Calculated properties

1. reaction TiCpCl3* → TiCl3* + (Cp)* on Si-terminated C54-TiSi2(111): harmonic transition-state theory on rev-vdW-DF2 (remark: this method missed its lab check on barriers; the surface itself rearranges; DFT didn't follow the whole path) lg(k_rev/s⁻¹) at 300 °C, site-normalised, unit coverages 5.1
2. reaction RuF* → Ru* + F* on Ru(0001) precovered with 9.8 NH per nm², supercell area of 1.02 nm²: harmonic transition-state theory on RPBE//rev-vdW-DF2 (remark: the layer rearranges into a higher form than its reference, and a lower one may exist; the barrier may be too high, as the path starts above the reactants' lowest state) lg(k_rev/s⁻¹) at 300 °C, site-normalised, unit coverages 6.3
3. SiH4(a) → SiH3(a) + H(a) on the Mo(110) surface with a preadsorbed fluorine density of 7.1 atoms/nm², supercell area of 1.12 nm²: harmonic transition-state theory on optB88-vdW//rev-vdW-DF2 (remark: the same calculation in rev-vdW-DF2 missed its lab check on clean surfaces' barriers; the layer rearranges into a higher form than its reference, and a lower one may exist; an adsorbed state may be short-lived) lg(k_rev/s⁻¹) at 300 °C, site-normalised, unit coverages 11.0
4. the reaction SiH3* → SiH2* + H* on Rh(111): harmonic transition-state theory on RPBE//rev-vdW-DF2 (remark: a bond is so stretched that an adsorbate may be little more than its pieces; no saddle, as the path falls straight to the products; a reactant or product has no intact minimum; further bonds break past the saddle) lg(k_rev/s⁻¹) at 300 °C, site-normalised, unit coverages 6.5
5. the reaction cyclo[CH(SiI3)CHCHCHCH]* → cyclo[CH(SiI2)CHCHCHCH]* + I* on Si-terminated TaSi2(10-12): harmonic transition-state theory on RPBE//rev-vdW-DF2 (remark: the surface itself rearranges) lg(k_rev/s⁻¹) at 300 °C, site-normalised, unit coverages -5.0
6. the reaction Nb(CH3)2* + H* → Nb(CH3)* + CH4* on Si-terminated NbSi2(10-12): harmonic transition-state theory on r2SCAN+rVV10//rev-vdW-DF2 (remark: the same calculation in rev-vdW-DF2 missed its lab check on barriers; the surface itself rearranges; the saddle is only one stage's, and another may be higher; the path may not begin at the reactant's pose; DFT didn't follow the whole path) lg(k_rev/s⁻¹) at 300 °C, site-normalised, unit coverages 1.0
7. MoO2Br2(a) + H(a) → MoO2Br(a) + HBr(a) on tetragonal MoSi2(112) (Si-terminated): harmonic transition-state theory on optB88-vdW//rev-vdW-DF2 (remark: the same calculation in rev-vdW-DF2 missed its lab check on barriers; the surface itself rearranges) lg(k_rev/s⁻¹) at 300 °C, site-normalised, unit coverages 8.6
8. the reaction NH3* + I* → NH2* + HI* on Al-terminated θ-CuAl2(001): harmonic transition-state theory on rev-vdW-DF2 (remark: this method missed its lab check on barriers; the barrier may be too low, as DFT didn't follow the whole path) lg(k_rev/s⁻¹) at 300 °C, site-normalised, unit coverages 8.1
9. decomposition of adsorbed cyclo[CH(SiCl3)CHCHCHCH] into the adsorbates cyclo[CH(SiCl2)CHCHCHCH] and Cl on ScSi(010) terminated by Sc and Si (unit cell with c < a < b): harmonic transition-state theory on rev-vdW-DF2 (remark: this method missed its lab check on barriers; the program warned about an electronic state) lg(k_rev/s⁻¹) at 300 °C, site-normalised, unit coverages -10.7
10. AlH(CH3)2Br* → AlH(CH3)Br* + CH3* on Al-terminated γ-TiAl(110): harmonic transition-state theory on optB88-vdW//rev-vdW-DF2 (remark: the same calculation in rev-vdW-DF2 missed its lab check on barriers; further bonds break past the saddle) lg(k_rev/s⁻¹) at 300 °C, site-normalised, unit coverages 8.4
11. the reaction SiI3N(C(CH3)(NCH(CH3)2))(CH(CH3)2)* → iPr-amd* + SiI3* on Ni/Si-terminated NiSi(111), iPr-amd: N,N'-diisopropylacetamidinate: harmonic transition-state theory on optB88-vdW//rev-vdW-DF2 (remark: the same calculation in rev-vdW-DF2 missed its lab check on barriers; only an estimate, as no saddle converged) lg(k_rev/s⁻¹) at 300 °C, site-normalised, unit coverages -8.8, log₁₀ of the surface reaction probability per collision from the gas phase at 300 °C -0.1
12. loss of one Cl atom from adsorbed SiClI3 to the surface, forming SiI3* and Cl*, on Si-terminated WSi2(112) in the tetragonal phase: harmonic transition-state theory on optB88-vdW//rev-vdW-DF2 (remark: the same calculation in rev-vdW-DF2 missed its lab check on barriers) lg(k_rev/s⁻¹) at 300 °C, site-normalised, unit coverages -0.9, log₁₀ of the surface reaction probability per collision from the gas phase at 300 °C 0.0
13. CH3CH(CH3)CH3* → CH3C(CH3)CH3* + H* on the Mo/N-terminated β-Mo2N(001) surface: harmonic transition-state theory on RPBE//rev-vdW-DF2 lg(k_rev/s⁻¹) at 300 °C, site-normalised, unit coverages 6.3, log₁₀ of the surface reaction probability per collision from the gas phase at 300 °C -15.6
14. surface reaction TiCpCl3(ads) + Al(CH3)2(ads) → TiCpCl2(ads) + Al(CH3)2Cl(ads) on Al-terminated Al3Ti(110): harmonic transition-state theory on rev-vdW-DF2 (remark: this method missed its lab check on barriers; an adsorbate has partly split; further bonds break past the saddle) lg(k_rev/s⁻¹) at 300 °C, site-normalised, unit coverages 5.7
15. the reaction Al(CH3)3* + RuF5* → Al(CH3)3F* + RuF4* on Al-terminated RuAl(100): harmonic transition-state theory on optB88-vdW//rev-vdW-DF2 (remark: the same calculation in rev-vdW-DF2 missed its lab check on barriers; DFT didn't follow the whole path) lg(k_rev/s⁻¹) at 300 °C, site-normalised, unit coverages -5.8
16. the reaction C2H2* → CHC* + H* on Al/Ni-terminated NiAl(110) precovered with 12.8 Al per nm², 0.94 nm² cell: harmonic transition-state theory on r2SCAN+rVV10//rev-vdW-DF2 (remark: the same calculation in rev-vdW-DF2 missed its lab check on clean surfaces' barriers; an adsorbed state may be short-lived; the barrier may be too high, as the path starts above the reactants' lowest state) lg(k_rev/s⁻¹) at 300 °C, site-normalised, unit coverages 7.6
17. the reaction TaBr5* + Al* → TaBr4* + AlBr* on Al-terminated Al3Ta(110): harmonic transition-state theory on r2SCAN+rVV10//rev-vdW-DF2 (remark: the same calculation in rev-vdW-DF2 missed its lab check on barriers; the surface itself rearranges; the saddle has no imaginary mode on a rigid slab; a lower path, on which other bonds change too, may exist; further bonds break past the saddle) lg(k_rev/s⁻¹) at 300 °C, site-normalised, unit coverages -0.7
18. surface reaction CuCl* + Si* = Cu* + SiCl* on the (111) facet of Cu: harmonic transition-state theory on optB88-vdW//rev-vdW-DF2 (remark: the same calculation in rev-vdW-DF2 missed its lab check on barriers; the saddle is only one stage's, and another may be higher; DFT didn't follow the whole path) lg(k_rev/s⁻¹) at 300 °C, site-normalised, unit coverages 11.4